{"formula": "aqueous [Ni(C5H7O2)2(H2O)2]", "case": "octahedral, triplet, ligand bound by 4 carbonyl O; ligand, in any protonation state: acetylacetonate", "xc": "ωB97M-V/SMD//B3LYP-D4 with no outer waters", "intrinsic atomic orbital (IAO) charge of the Ni atom [e]": 1.36, "mean intrinsic atomic orbital charge per acetylacetonate ligand [e]": -0.76, "mean IAO partial charge on the H₂O ligands [e]": 0.07, "IAO charge on the most positive H [e]": 0.426, "unpaired spin population on the Ni atom": 1.75}